DFT results

MoWSi2C4 (P3m1); BLYP; atomic volume 12.2 Å3/atom
NaGeSb (No. 156); PBEsol; G_Hill 17.83 GPa; Hill-averaged Young's modulus 44.61 GPa; second-order elastic constant C11 74.44 GPa; second-order elastic constant C12 19.01 GPa; second-order elastic constant C13 15.05 GPa; second-order elastic constant C33 37.23 GPa